Simulation summary

r2SCAN run on Ga3In4As7 (P1), neutral vacant As site (Va(As)) (site 2 of 7), 28-atom cell finished: average displacement of first-nearest-neighbor atoms away from the defect site = -0.142 Å, greatest distance moved by any host atom = 0.888 Å
vdW-DF run on BaMgO2 (Pnma), (001) surface, 6.0 Å film finished: E_vac − E_VBM = 4.42 eV
r2SCAN run on PtSTe (C2/m), neutral S-on-Te antisite, 36-atom cell finished: density of states N(E) averaged over approximately EF ± 0.4 eV = 0.244 states/eV per atom
HSE06 run on CdAg2GeSeTe3(010) slab (Cm), 4.4 Å film finished: surface formation energy = 0.26 J/m²
rev-vdW-DF2 run on Ca3Ag2Zn (Cmmm), (100) surface, 5.1 Å film finished: work function = 2.86 eV
PBEsol run on AgZr4 (I4/m) finished: cell volume per atom = 20.9 Å³ per atom
HSE06 run on RhMnHf2(110) slab (Fm-3m), 6.7 Å film finished: magnetization M = 0.46 Bohr magnetons per atom
HSE06 run on B3 ZnO, H on the O site (H(O)), 6.25% H finished: computed maximum gap around the Fermi energy = 2.752 eV, computed ε(lowest unoccupied) − ε(highest occupied) = 0.000 eV; vs expt.: undoped ZnO (zinc blende, F-43m): band gap = 3.27 eV
r2SCAN run on CaZrMn4Si4 (P4/mmm) finished: density of states N(E) averaged over approximately EF ± 0.4 eV = 0.466 states/eV per atom, electron spin polarization in an energy window around EF = -30.15 %, maximum spin magnetic moment on a single atom = 2.482 Bohr magnetons
LDA run on Sn4GeS4Se6 (Cm) (remark: doubtful: it includes the strain energy of another functional's geometry) finished: formation energy = -0.34 eV atom⁻¹
PBEsol run on CrThS3 (Pnma) (remark: not the ground state) finished: density of states N(E) averaged over approximately EF ± 0.4 eV = 0.510 states/eV per atom, electron spin polarization in an energy window around EF = -16.54 %, maximum spin magnetic moment on a single atom = 2.135 Bohr magnetons
r2SCAN run on Nb2TiVS6O2 (C2/m) finished: crystallographic density Dx = 4.032 g cm⁻³, average nearest-neighbor distance = 2.185 Å, lattice constant a = 7.595 Å, b lattice parameter = 8.424 Å, c-axis lattice parameter = 6.554 Å, β (conventional cell) = 91.34 degrees
optPBE-vdW run on ZnCd4Se5(11-20) slab (R3m), 6.3 Å film (remark: doubtful: it includes the strain energy of another functional's geometry) finished: surface formation energy = 0.41 J/m²
r2SCAN+rVV10 run on SnSbAs2 (R3m), Pb on the Sb site (Pb(Sb)), 1 in 7 finished: lattice constant a = 3.966 Å, c-axis lattice parameter = 22.62 Å, ⟨d⟩ from the doped site to its 3 NNs = 2.919 Å, volume change per atom = -0.042 %
HSE06 run on TaRh2, (001) film, about 12 Å thick, with Ni for the outermost Rh finished: computed bandgap energy = 0.00 eV
r2SCAN+SOC run on Ag7Pt (Fm-3m), neutral interstitial N (N(i)), 32-atom cell, Pt-rich (remark: doubtful: it includes the strain energy of another functional's geometry) finished: energy of formation = 2.95 eV
WC run on Cu2SrO2 (Fddd), Se on the Cu site (Se(Cu)), 1 in 12 finished: total spin magnetic moment of the cell = 0.934 Bohr magnetons, maximum spin magnetic moment on a single atom = 0.307 Bohr magnetons
rev-vdW-DF2 run on Ag2BaGeSe4 (I222), Sn on the Ge site (Sn(Ge)), 1 in 4 finished: computed ε(lowest unoccupied) − ε(highest occupied) = 0.099 eV
HSE06 run on NbTaHf2Ge2(001) slab (Immm), 22.0 Å film finished: work function = 3.13 eV
r2SCAN run on famatinite Cu3SbS4, Te on the Sb site (Te(Sb)), 1 in 4 finished: lattice constant a = 5.386 Å, c-axis lattice parameter = 10.75 Å, ⟨d⟩ from the doped site to its 4 NNs = 2.556 Å, volume change per atom = 0.676 %
MACE-MPA-0 (machine-learned potential) run on Al2Sr3O6 (I4/mmm) finished: formation energy = -3.04 eV atom⁻¹; vs expt.: Al2Sr3O6 (Pa-3): formation enthalpy = -3544.7 kJ/mol (298 K)
r2SCAN run on In2Pt9W (P4/mmm), neutral vacant Pt site (Va(Pt)) (site 2 of 4), 24-atom cell finished: density of states N(E) averaged over approximately EF ± 0.4 eV = 0.480 states/eV per atom
r2SCAN run on calcite-type AlBO3 (R-3c), Mn substituting for Al, 1 in 8 finished: total spin magnetic moment of the cell = 4 Bohr magnetons, maximum spin magnetic moment on a single atom = 3.779 Bohr magnetons
PBEsol run on ZnInAl10 (C2/m) finished: cell volume per atom = 16.9 Å³ per atom
HSE06 run on Sr3GeO5 (P-43m), neutral O self-interstitial (O(i)), 36-atom cell finished: computed maximum gap around the Fermi energy = 4.010 eV, computed ε(lowest unoccupied) − ε(highest occupied) = 4.010 eV
HSE06 run on BSi2P (I-42d), As on the P site (As(P)), 1 in 16 (remark: doubtful: it includes the strain energy of another functional's geometry) finished: substitution energy = 0.48 eV
HSE06 run on AlBa2Te4 (P21/m), As on the Te site (As(Te)) (site 1 of 3), 1 in 16 (remark: doubtful) finished: substitution energy = 1.94 eV
SevenNet-0+D3(BJ) (machine-learned potential) run on MnCd4Se4Te (I-4), neutral vacant Se site (Va(Se)), 30-atom cell, from the pure elements finished: energy of formation = 2.79 eV
PBEsol run on PbSrSe2 (P4/mmm) finished: bulk modulus B = 50 GPa
WC run on HfSc2Mg (P4/mmm) (remark: doubtful: it includes the strain energy of another functional's geometry) finished: formation energy = -0.03 eV atom⁻¹
PBEsol run on OsLaGe3(100) slab (I4mm), 13.2 Å film finished: surface formation energy = 1.31 J/m²
BEEF-vdW run on NiPd4Fe3 (I4/mmm) finished: computed bandgap energy = 0.00 eV